Calculated properties

formula & symmetry & case & theory & result \\
\hline
CrNbSe$_{4}$ & Pmn2$_{1}$ & - & rev-vdW-DF2 & volume 21.4 Å³/atom \\
ordered Sn$_{0.5}$Ge$_{0.25}$Si$_{0.25}$ & P3m1 & (11$\bar{2}$0) surface, slab thickness 4.2 Å, H-passivated & GGA-PBEsol & surface energy relative to the bulk and H2 molecules 0.215 J/m² \\